With r2SCAN, we obtain for AcInSe2 (space group R-3m) a mass density of 6.058 g/cm^3, an average distance from each atom to its closest neighbor of 3.189 Å, a length of lattice vector a of 4.551 Å, a c lattice constant of 22.91 Å and an average In-site bond length (6 nearest neighbors) of 3.380 Å.
Calculations on Y3CuZrS7 (space group #186) with HSE06 yield a mass density of 4.173 g/cm^3, an average distance from each atom to its closest neighbor of 2.438 Å, a length of lattice vector a of 9.511 Å, a c lattice constant of 6.562 Å and an average Zr-site bond length (4 nearest neighbors) of 2.419 Å.